First-principles data

Q: What does vdW-DF-cx give for laurite (RuS2)?
A: The length of lattice vector a is 5.605 Å.
When RuS2 (Pa-3) is measured, a = 5.6 Å (pyrite, 298 K, X-ray diffraction).